First-principles data

r²SCAN gives PbGe4Se3Te2 (R3m) (-1.2% biaxial strain in the (0001) plane) a strain normal to the (0001) plane of 1.783 %.

r²SCAN gives W2C (P-31m) (-2.25% biaxial strain in the (0001) plane) a strain normal to the (0001) plane of 2.604 %.

PBE+D3(BJ) gives AlBNP (P-6m2) (-0.75% biaxial strain in the (0001) plane) a strain normal to the (0001) plane of 0.192 %.

PBE+D3(BJ) predicts that HfZrS2Se2 (P3m1) (+2.4% biaxial strain in the (0001) plane) has a strain normal to the (0001) plane of -1.027 %.

PBEsol predicts that In2Ag3Au (P-6m2) (+3.6% biaxial strain in the (0001) plane) has a strain normal to the (0001) plane of -1.812 %.

PBE+D3(BJ) gives ZrHf2Se6 (P-3m1) (+1.6% biaxial strain in the (0001) plane) a strain normal to the (0001) plane of -0.642 %.

PBE gives GaInO3 (R32) (-2.4% biaxial strain in the (0001) plane) a strain normal to the (0001) plane of 2.189 %.

r²SCAN gives Sc2CO (R-3m) (-0.8% biaxial strain in the (0001) plane) a strain normal to the (0001) plane of 0.360 %.

LDA gives Hf3SnO8 (P3m1) (+0.8% biaxial strain in the (0001) plane) a strain normal to the (0001) plane of -1.118 %.

PBEsol predicts that In5BN4P2 (P3m1) (+2% biaxial strain in the (0001) plane) has a strain normal to the (0001) plane of -1.104 %.

PBEsol predicts that Ni2AsBi (P-6m2) (+0.75% biaxial strain in the (0001) plane) has a strain normal to the (0001) plane of -1.087 %.

PBEsol predicts that GeC5 (P3m1) (+1.2% biaxial strain in the (0001) plane) has a strain normal to the (0001) plane of -0.258 %.

rev-vdW-DF2 predicts that NiBNP (P-6m2) (+2.4% biaxial strain in the (0001) plane) has a strain normal to the (0001) plane of -2.936 %.

PBE gives Ti3P2S3 (P-62m) (-1% biaxial strain in the (0001) plane) a strain normal to the (0001) plane of 0.611 %.

PBE gives RhRu3 (P-6m2) (-1.5% biaxial strain in the (0001) plane) a strain normal to the (0001) plane of 0.923 %.

PBEsol predicts that Zn2KBO3Cl2 (R32) (-1.6% biaxial strain in the (0001) plane) has a strain normal to the (0001) plane of 2.310 %.